DFT results

r2SCAN run on Co5Ni (P-62m), (10-10) surface, 14.8 Å film finished: vacuum work function = 4.4 eV
PBEsol run on RhAsP (110) (#14), t_film = 8.0 Å finished: vacuum work function = 4.7 eV